First-principles data

Formula & Space group & Case & Theory & Remark & Electronic density of states near the Fermi level (within about 0.4 eV) [states/eV per atom] \\
\hline
Li7Sn2 & Cmmm & - & GGA-PBEsol & - & 0.164 \\
C15 HfZn$_2$ & - & - & GGA-PBEsol & doubtful & 0.883 \\
A15 Mo$_3$Pt & Pm$\bar{3}$n & neutral antisite Pt on the Mo sublattice, 32-atom cell & GGA-PBEsol & - & 0.896 \\
Ge2SiC & P3m1 & Mg substituting for Si, 1 in 9 & GGA-PBEsol & - & 0.191 \\